We ran r2SCAN meta-GGA on CsSiB3O7 (space group Pna21) and found that its maximum longitudinal piezoelectric modulus e is 0.12 C/m², its largest longitudinal piezoelectric modulus d is 2.1 pC/N, its maximum shear piezoelectric charge constant is 5.3 pC/N, its absolute value of the hydrostatic piezoelectric modulus dh is 0.2 pC/N, its max. longitudinal piezo voltage constant g is 44.9 mV m/N and its largest squared electromechanical coupling coefficient for thickness vibration is 0.2 %.
When YBiMg2O6 (space group R3) is calculated with r2SCAN meta-GGA, the maximum longitudinal piezoelectric modulus e is 1.26 C/m², the largest longitudinal piezoelectric modulus d is 6.2 pC/N, the maximum shear piezoelectric charge constant is 5.9 pC/N, the absolute value of the hydrostatic piezoelectric modulus dh is 7.0 pC/N, the max. longitudinal piezo voltage constant g is 47.4 mV m/N and the largest squared electromechanical coupling coefficient for thickness vibration is 6.2 %.
We ran r2SCAN meta-GGA on MgZrPt2Sb2 (space group I-42d) and found that its maximum longitudinal piezoelectric modulus e is 0.26 C/m², its largest longitudinal piezoelectric modulus d is 2.0 pC/N, its maximum shear piezoelectric charge constant is 4.7 pC/N, its absolute value of the hydrostatic piezoelectric modulus dh is 0.0 pC/N, its max. longitudinal piezo voltage constant g is 9.9 mV m/N and its largest squared electromechanical coupling coefficient for thickness vibration is 0.2 %.
We ran r2SCAN+rVV10 and r2SCAN on HfGeS4 (space group Cmc2_1) and found that its maximum longitudinal piezoelectric modulus e is 0.06 C/m², its largest longitudinal piezoelectric modulus d is 2.0 pC/N, its maximum shear piezoelectric charge constant is 4.0 pC/N, its absolute value of the hydrostatic piezoelectric modulus dh is 0.4 pC/N, its max. longitudinal piezo voltage constant g is 31.4 mV m/N and its largest squared electromechanical coupling coefficient for thickness vibration is 0.2 %.
When defect chalcopyrite zinc gallium sulfide is calculated with r2SCAN meta-GGA, the maximum longitudinal piezoelectric modulus e is 0.15 C/m², the largest longitudinal piezoelectric modulus d is 1.6 pC/N, the maximum shear piezoelectric charge constant is 3.5 pC/N, the absolute value of the hydrostatic piezoelectric modulus dh is 0.0 pC/N, the max. longitudinal piezo voltage constant g is 21.3 mV m/N and the largest squared electromechanical coupling coefficient for thickness vibration is 0.2 %.
When 51R-carborundum (space group R3m) is calculated with r2SCAN meta-GGA, the maximum longitudinal piezoelectric modulus e is 0.05 C/m², the largest longitudinal piezoelectric modulus d is 0.1 pC/N, the maximum shear piezoelectric charge constant is 0.1 pC/N, the absolute value of the hydrostatic piezoelectric modulus dh is 0.0 pC/N, the max. longitudinal piezo voltage constant g is 1.0 mV m/N and the largest squared electromechanical coupling coefficient for thickness vibration is 0.0 %.
We ran r2SCAN+rVV10 and r2SCAN on niobium oxydibromide (space group C2) and found that its maximum longitudinal piezoelectric modulus e is 5.36 C/m², its largest longitudinal piezoelectric modulus d is 32.6 pC/N, its maximum shear piezoelectric charge constant is 31.9 pC/N, its absolute value of the hydrostatic piezoelectric modulus dh is 20.2 pC/N, its max. longitudinal piezo voltage constant g is 91.5 mV m/N and its largest squared electromechanical coupling coefficient for thickness vibration is 48.5 %.
When LBO (LBO) is calculated with r2SCAN meta-GGA, the maximum longitudinal piezoelectric modulus e is 0.44 C/m², the largest longitudinal piezoelectric modulus d is 3.6 pC/N, the maximum shear piezoelectric charge constant is 7.8 pC/N, the absolute value of the hydrostatic piezoelectric modulus dh is 1.9 pC/N, the max. longitudinal piezo voltage constant g is 63.6 mV m/N and the largest squared electromechanical coupling coefficient for thickness vibration is 2.0 %.
We ran r2SCAN+rVV10 and r2SCAN on Mg2CdTe3 (space group Cc) and found that its maximum longitudinal piezoelectric modulus e is 0.15 C/m², its largest longitudinal piezoelectric modulus d is 4.1 pC/N, its maximum shear piezoelectric charge constant is 7.1 pC/N, its absolute value of the hydrostatic piezoelectric modulus dh is 0.0 pC/N, its max. longitudinal piezo voltage constant g is 56.6 mV m/N and its largest squared electromechanical coupling coefficient for thickness vibration is 0.5 %.
We ran r2SCAN meta-GGA on Ag2CdSiSeS3 (space group Cm) and found that its maximum longitudinal piezoelectric modulus e is 0.36 C/m², its largest longitudinal piezoelectric modulus d is 9.0 pC/N, its maximum shear piezoelectric charge constant is 17.7 pC/N, its absolute value of the hydrostatic piezoelectric modulus dh is 0.8 pC/N, its max. longitudinal piezo voltage constant g is 103 mV m/N and its largest squared electromechanical coupling coefficient for thickness vibration is 1.7 %.
We ran r2SCAN+rVV10 and r2SCAN on GeTeSe (space group P1) and found that its maximum longitudinal piezoelectric modulus e is 0.57 C/m², its largest longitudinal piezoelectric modulus d is 23.0 pC/N, its maximum shear piezoelectric charge constant is 37.6 pC/N, its absolute value of the hydrostatic piezoelectric modulus dh is 28.7 pC/N, its max. longitudinal piezo voltage constant g is 195 mV m/N and its largest squared electromechanical coupling coefficient for thickness vibration is 12.4 %.
We ran r2SCAN+rVV10 and r2SCAN on C10H10LiNO3 (space group C2) and found that its maximum longitudinal piezoelectric modulus e is 0.14 C/m², its absolute value of the hydrostatic piezoelectric modulus dh is 6.0 pC/N, its largest squared electromechanical coupling coefficient for thickness vibration is 2.1 %, its thin-film piezo coefficient e31f (max.) is 0.14 C/m² and its max. energy harvesting FoM is 0.54 GPa.
When MgAl2Te3Se (space group P1) is calculated with r2SCAN+rVV10 and r2SCAN, the maximum longitudinal piezoelectric modulus e is 0.17 C/m², the largest longitudinal piezoelectric modulus d is 3.6 pC/N, the maximum shear piezoelectric charge constant is 7.1 pC/N, the absolute value of the hydrostatic piezoelectric modulus dh is 0.3 pC/N, the max. longitudinal piezo voltage constant g is 49.2 mV m/N and the largest squared electromechanical coupling coefficient for thickness vibration is 0.6 %.
We ran r2SCAN+U and HSE06 on NiSc2SnO6 (space group R3) and found that its maximum longitudinal piezoelectric modulus e is 0.38 C/m², its largest longitudinal piezoelectric modulus d is 2.2 pC/N, its maximum shear piezoelectric charge constant is 4.5 pC/N, its absolute value of the hydrostatic piezoelectric modulus dh is 1.4 pC/N, its max. longitudinal piezo voltage constant g is 18.3 mV m/N and its largest squared electromechanical coupling coefficient for thickness vibration is 0.4 %.
We ran r2SCAN meta-GGA on Zn2VO3(PO4) (space group Cm) and found that its maximum longitudinal piezoelectric modulus e is 2.67 C/m², its largest longitudinal piezoelectric modulus d is 52.5 pC/N, its maximum shear piezoelectric charge constant is 62.7 pC/N, its absolute value of the hydrostatic piezoelectric modulus dh is 19.8 pC/N, its max. longitudinal piezo voltage constant g is 152 mV m/N and its largest squared electromechanical coupling coefficient for thickness vibration is 23.2 %.
We ran r2SCAN meta-GGA on ZnBeSe2 (space group Pmc21) and found that its maximum longitudinal piezoelectric modulus e is 0.12 C/m², its largest longitudinal piezoelectric modulus d is 0.9 pC/N, its maximum shear piezoelectric charge constant is 0.9 pC/N, its absolute value of the hydrostatic piezoelectric modulus dh is 0.5 pC/N, its max. longitudinal piezo voltage constant g is 11.2 mV m/N and its largest squared electromechanical coupling coefficient for thickness vibration is 0.1 %.
We ran r2SCAN+rVV10 and r2SCAN on Ba2ZnTe2F2 (space group P-4m2) and found that its maximum longitudinal piezoelectric modulus e is 0.01 C/m², its largest longitudinal piezoelectric modulus d is 0.1 pC/N, its maximum shear piezoelectric charge constant is 2.0 pC/N, its absolute value of the hydrostatic piezoelectric modulus dh is 0.0 pC/N, its max. longitudinal piezo voltage constant g is 1.2 mV m/N and its largest squared electromechanical coupling coefficient for thickness vibration is 0.0 %.
When TaIrSe4 (space group Cm) is calculated with r2SCAN+rVV10 and r2SCAN, the maximum longitudinal piezoelectric modulus e is 0.30 C/m², the largest squared electromechanical coupling coefficient for thickness vibration is 0.5 %, the peak electromechanical coupling k² of the shear thickness mode is 1.3 %, the thin-film piezo coefficient e31f (max.) is 0.50 C/m² and the max. energy harvesting FoM is 1.1 GPa.
We ran r2SCAN+rVV10 and r2SCAN on CdZnSe2 (space group P-4m2) and found that its maximum longitudinal piezoelectric modulus e is 0.18 C/m², its largest longitudinal piezoelectric modulus d is 3.1 pC/N, its maximum shear piezoelectric charge constant is 6.1 pC/N, its absolute value of the hydrostatic piezoelectric modulus dh is 0.0 pC/N, its max. longitudinal piezo voltage constant g is 35.8 mV m/N and its largest squared electromechanical coupling coefficient for thickness vibration is 0.4 %.
We ran r2SCAN meta-GGA on MgRh2SnO6 (space group R3) and found that its maximum longitudinal piezoelectric modulus e is 0.53 C/m², its largest longitudinal piezoelectric modulus d is 3.7 pC/N, its maximum shear piezoelectric charge constant is 5.4 pC/N, its absolute value of the hydrostatic piezoelectric modulus dh is 0.2 pC/N, its max. longitudinal piezo voltage constant g is 31.8 mV m/N and its largest squared electromechanical coupling coefficient for thickness vibration is 0.7 %.
When alpha-cristobalite SiO2 (space group P41212) is calculated with r2SCAN meta-GGA, the maximum longitudinal piezoelectric modulus e is 0.00 C/m², the largest longitudinal piezoelectric modulus d is 0.0 pC/N, the maximum shear piezoelectric charge constant is 0.1 pC/N, the absolute value of the hydrostatic piezoelectric modulus dh is 0.0 pC/N, the max. longitudinal piezo voltage constant g is 0.0 mV m/N and the largest squared electromechanical coupling coefficient for thickness vibration is 0.0 %.
When GaSiAsTe (space group P3m1) is calculated with r2SCAN+rVV10 and r2SCAN, the maximum longitudinal piezoelectric modulus e is 0.14 C/m², the largest longitudinal piezoelectric modulus d is 4.7 pC/N, the maximum shear piezoelectric charge constant is 9.3 pC/N, the absolute value of the hydrostatic piezoelectric modulus dh is 2.5 pC/N, the max. longitudinal piezo voltage constant g is 49.4 mV m/N and the largest squared electromechanical coupling coefficient for thickness vibration is 0.4 %.
We ran r2SCAN meta-GGA on TaNiGa (space group F-43m) and found that its maximum longitudinal piezoelectric modulus e is 0.27 C/m², its largest longitudinal piezoelectric modulus d is 1.2 pC/N, its maximum shear piezoelectric charge constant is 2.1 pC/N, its absolute value of the hydrostatic piezoelectric modulus dh is 0.0 pC/N, its max. longitudinal piezo voltage constant g is 4.5 mV m/N and its largest squared electromechanical coupling coefficient for thickness vibration is 0.1 %.
We ran r2SCAN meta-GGA on InAl3As4 (space group P-43m) and found that its maximum longitudinal piezoelectric modulus e is 0.07 C/m², its largest longitudinal piezoelectric modulus d is 0.7 pC/N, its maximum shear piezoelectric charge constant is 1.2 pC/N, its absolute value of the hydrostatic piezoelectric modulus dh is 0.0 pC/N, its max. longitudinal piezo voltage constant g is 7.0 mV m/N and its largest squared electromechanical coupling coefficient for thickness vibration is 0.0 %.